DFT results

With DFT-HSE06, we obtain for a neutral magnesium vacancy defect (site 1 of 3) in Mg<sub>3</sub>CdZn<sub>3</sub>O<sub>7</sub> (R3m) (42-atom cell) a calculated width of the largest electronic gap close to E<sub>F</sub> of 1.536 eV, a calculated HOMO-LUMO gap of 0.095 eV, a total magnetic moment per cell of 2 μB and a maximum local spin moment of 0.587 μB.

Calculations on Rb4SSe (R-3m) with DFT-PBEsol yield a calculated band gap of 1.88 eV.

Calculations on the (11-20) surface of ThCd2 (P6/mmm) (10.0 Å film) with DFT-PBEsol yield a calculated band gap of 0.00 eV.

With HLE16, we obtain for the (001) facet of CoPSe (cobalt phosphoselenide) (Pbca) (5.5 Å film) a VBM depth below vacuum of 6.05 eV.

With PET-OMat-S (machine-learned potential), we obtain for WMnNi<sub>2</sub> (I4/mmm) a ΔH<sub>f</sub> of -0.05 eV per atom.

With PBEsol+DMFT, we obtain for a (110)-oriented V<sub>4</sub>GaGe surface (P4/mmm) (8.9 Å film) a largest persistent d-electron local moment in the paramagnet of 1.091 μB, an instantaneous d-shell moment (maximum over sites) of 2.198 μB and a quasiparticle mass renormalization of 1.881.

With DFT-PBEsol, we obtain for the (100) surface of Cd5S4Te (I-4m2) (6.3 Å film) a surface energy σ of 0.40 J m⁻².

Calculations on Pd<sub>3</sub>AuSn<sub>2</sub>Sb<sub>6</sub> (R-3) with DFT-r2SCAN yield a ΔH<sub>f</sub> of -0.24 eV per atom.

With DFT-HSE06, we obtain for an indium-on-aluminum substitution in orthorhombic yttrium orthoaluminate (25% In) a calculated width of the largest electronic gap close to E<sub>F</sub> of 6.704 eV and a calculated HOMO-LUMO gap of 6.704 eV.

Calculations on a neutral hydrogen interstitial defect in Nb<sub>3</sub>WO<sub>6</sub> (P1) (30-atom cell, from the pure elements) with DFT-HSE06 (remark: doubtful: it includes the strain energy of another functional's geometry) yield a formation energy E<sub>f</sub> of -0.76 eV.

Calculations on a (100)-oriented YRu<sub>2</sub>Ge<sub>2</sub> surface (I4/mmm) (8.4 Å film) with BEEF-vdW (remark: doubtful: it includes the strain energy of another functional's geometry) yield a surface energy σ of 1.88 J m⁻².

Calculations on MgZnAgF5 (Cmc21) with DFT (LDA) (remark: doubtful) yield a m<sub>h</sub>* (harmonic average over directions) of 3.545 mₑ.

Calculations on a (101)-oriented Ca<sub>5</sub>Zn<sub>4</sub>Ga surface (P4/mmm) (10.6 Å film) with N12 (remark: doubtful: it includes the strain energy of another functional's geometry) yield a surface energy σ of 0.91 J m⁻².

With DFT-r2SCAN, we obtain for CdZn<sub>4</sub>Se<sub>2</sub>Te<sub>3</sub> (R3m) an atomic volume of 27.4 Å^3/atom.

With SCAN, we obtain for V<sub>4</sub>Co<sub>4</sub>SiGe<sub>3</sub> (P-43m) a calculated band gap of 0.90 eV.

Calculations on a (11-20)-oriented CdHg<sub>4</sub>Se<sub>2</sub>Te<sub>3</sub> surface (R3m) (9.0 Å film) with DFT-HSE06 (remark: doubtful: the cells may differ in a second way, such as a distortion that only some of them made, so their differences needn't come from the stated change) yield an electron affinity of 4.18 eV.

Calculations on a neutral gallium vacancy defect (site 3 of 5) in Ga<sub>7</sub>AlP<sub>8</sub> (Pm) (32-atom cell) with DFT-r2SCAN yield an average displacement of first-nearest-neighbor atoms away from the defect site of -0.043 angstrom and a displacement d<sub>max</sub> of the most displaced host atom of 0.067 angstrom.

With DFT (LDA), we obtain for a neutral indium vacancy defect in Pd<sub>2</sub>ZnIn (P4/mmm) (32-atom cell) a mean density of states in a window of roughly ±0.4 eV centred on E<sub>F</sub> of 0.397 states/eV per atom.

Calculations on a (11-20)-oriented RbMoTeO<sub>6</sub> surface (P312) (10.7 Å film) with TM yield a calculated direct gap E<sub>g</sub>,dir of 2.657 eV.

With DFT-HSE06, we obtain for a neutral tin vacancy defect (site 3 of 3) in Ba<sub>2</sub>Pt<sub>3</sub>AgSn<sub>4</sub> (P-4m2) (30-atom cell, from the pure elements) (remark: doubtful: it includes the strain energy of another functional's geometry) a formation energy E<sub>f</sub> of 1.42 eV.

With optPBE-vdW, we obtain for Ta<sub>2</sub>MnRu (P4/mmm) a mean density of states in a window of roughly ±0.2 eV centred on E<sub>F</sub> of 0.851 states/eV per atom, a Fermi-surface average of v<sub>F</sub> of 3.047 10⁵ m/s and a maximum local spin moment of 0.000 μB.

Calculations on Pt<sub>5</sub>P<sub>2</sub> (C2/c) with DFT-r2SCAN yield a lattice parameter a of 10.87 angstrom, a unit-cell parameter b of 5.411 angstrom, a c lattice constant of 7.467 angstrom and a conventional unit cell angle β of 99.66 degrees.

With DFT-HSE06, we obtain for a neutral molybdenum antisite on the niobium site (site 4 of 5) in TaNb<sub>14</sub>Mo (P4/mmm) (32-atom cell, from the pure elements) (remark: doubtful: it includes the strain energy of another functional's geometry) a formation energy E<sub>f</sub> of -0.23 eV.

Calculations on a (11-20)-oriented BeCd<sub>2</sub>ZnS<sub>4</sub> surface (R3m) (3.8 Å film) with DFT-HSE06 yield a calculated band gap of 3.71 eV.

With DFT-HSE06, we obtain for a (10-10)-oriented Na<sub>3</sub>Ba<sub>3</sub>As<sub>2</sub>Bi surface (P-62m) (21.2 Å film) a calculated band gap of 0.79 eV.

Calculations on AmCl<sub>3</sub> (americium(III) chloride) (P6<sub>3</sub>/m) with DFT-r2SCAN (remark: doubtful) yield a mean density of states in a window of roughly ±0.4 eV centred on E<sub>F</sub> of 0.990 states/eV per atom and a spin polarization near E<sub>F</sub> of 100 %.

With HSE06+D3(BJ), we obtain for a chlorine-on-selenium substitution in Ti<sub>3</sub>Se<sub>2</sub> (I4/mmm) (1 in 10) a mean density of states in a window of roughly ±0.4 eV centred on E<sub>F</sub> of 0.353 states/eV per atom.

With MACE-MPA-0 (machine-learned potential), we obtain for a (100)-oriented Ga<sub>5</sub>N<sub>2</sub>P<sub>3</sub> surface (Imm2) (3.6 Å film) a surface energy σ of 0.51 J m⁻².

Calculations on a (001)-oriented Rh<sub>2</sub>Sn surface (Pnma) (4.0 Å film) with DFT-HSE06 (remark: doubtful: it includes the strain energy of another functional's geometry) yield a surface energy σ of 1.75 J m⁻².

With SG4, we obtain for Ca<sub>6</sub>Zn<sub>5</sub>Sn (Immm) a mean density of states in a window of roughly ±0.4 eV centred on E<sub>F</sub> of 0.559 states/eV per atom.

Calculations on a neutral Nb-on-Ta antisite (site 2 of 2) in Ta3Nb5P8 (P1) (32-atom cell, from the pure elements) with DFT-HSE06 (remark: doubtful: it includes the strain energy of another functional's geometry) yield a formation energy E<sub>f</sub> of -0.15 eV.

Calculations on a neutral argon interstitial defect in HgCrF<sub>6</sub> (R-3) (32-atom cell, from the pure elements) with DFT-PBEsol yield a formation energy E<sub>f</sub> of 1.59 eV.